{"formula": "Sr4Bi2S", "sg": "#139", "xc": "r2SCAN+rVV10", "energy separation ΔE to the next valence band [eV]": 0.17}
{"formula": "CsAlP2S7", "sg": "#5", "xc": "r2SCAN+rVV10", "hole eff. mass (a direction) [mₑ]": 2.7, "hole effective mass along b [mₑ]": 2.8, "out-of-plane hole effective mass (⊥ ab) [mₑ]": 3.7}
{"formula": "Co5Ni3", "sg": "#119", "xc": "DFT-r2SCAN", "unscreened Drude plasma frequency ħω_p [eV]": 6.66, "unscreened plasma energy (minimum over polarisation directions) [eV]": 6.45, "lowest volume plasmon energy Ep [eV]": 12.05, "−ε′/ε″ (633 nm)": 0.46, "fraction of incident sunlight absorbed by an opaque specimen [%]": 29, "visible light transmittance of a 10 nm film [%]": 20}
{"formula": "LiCdPuO5", "sg": "#15", "xc": "r2SCAN+U", "electric field gradient Vzz at Li [×10²¹ V/m²]": 0.125, "EFG asymmetry parameter η at the Li site": 0.44, "Li quadrupolar coupling constant CQ (absolute value) [MHz]": 0.121, "highest ν_NQR(Li) [MHz]": 0.062, "electric field gradient Vzz at Cd [×10²¹ V/m²]": -23.7, "EFG asymmetry parameter η at the Cd site": 0.84}
{"formula": "Ra2LuTaO6", "sg": "#225", "xc": "DFT-r2SCAN", "n-type DOS effective mass [mₑ]": 5.2, "effective density of states in the conduction band at 300 K [per cm³]": 3e+20, "splitting between the lowest and second-lowest conduction bands [eV]": 0.00, "hole effective mass mh* [mₑ]": 2.1, "mdh* [mₑ]": 5.7, "valence band effective density of states Nv at 300 K [per cm³]": 3.4e+20}
{"formula": "YNbSi", "sg": "I4/mmm", "xc": "DFT-r2SCAN", "DOS at the Fermi level [per eV per atom]": 0.63}
{"formula": "Sc5Pt4Al", "sg": "#123", "xc": "DFT-r2SCAN", "Sc 3d projected DOS at the Fermi level (states/eV per Sc atom)": 0.57, "Pt 5d projected DOS at the Fermi level (states/eV per Pt atom)": 0.27, "Al 3p projected DOS at the Fermi level (states/eV per Al atom)": 0.28}
{"formula": "KZn2(BO3)Cl2", "sg": "#155", "xc": "DFT-r2SCAN", "electric field gradient Vzz at O [×10²¹ V/m²]": -6.28, "EFG asymmetry parameter η at the O site": 0.87, "O quadrupolar coupling constant CQ (absolute value) [MHz]": 3.89, "highest ν_NQR(O) [MHz]": 1.05, "electric field gradient Vzz at Cl [×10²¹ V/m²]": 9.41, "EFG asymmetry parameter η at the Cl site": 0.00}
{"formula": "Ag2FeScO4", "sg": "P-3m1", "xc": "r2SCAN+U", "bulk modulus K [GPa]": 141}
{"formula": "Rb2Ac2USe6", "sg": "#12", "xc": "r2SCAN+rVV10", "electric field gradient Vzz at Rb [×10²¹ V/m²]": -3.02, "EFG asymmetry parameter η at the Rb site": 0.19, "Rb quadrupolar coupling constant CQ (absolute value) [MHz]": 9.76, "highest ν_NQR(Rb) [MHz]": 4.91, "electric field gradient Vzz at Ac [×10²¹ V/m²]": 14.7, "EFG asymmetry parameter η at the Ac site": 0.04}
{"formula": "Ba2ZnHfTe5", "sg": "Cmc21", "xc": "r2SCAN+rVV10", "electric field gradient Vzz at Zn [×10²¹ V/m²]": 6.05, "EFG asymmetry parameter η at the Zn site": 0.43, "Zn quadrupolar coupling constant CQ (absolute value) [MHz]": 17.8, "highest ν_NQR(Zn) [MHz]": 5.18, "electric field gradient Vzz at Hf [×10²¹ V/m²]": -13.2, "EFG asymmetry parameter η at the Hf site": 0.14}
{"formula": "AgCoPO4", "sg": "#2", "xc": "r2SCAN+U", "avg. Bader vol. (Ag) [Å^3]": 18.0, "avg. Bader vol. (Co) [Å^3]": 9.7, "avg. Bader vol. (P) [Å^3]": 2.7, "avg. Bader vol. (O) [Å^3]": 12.9}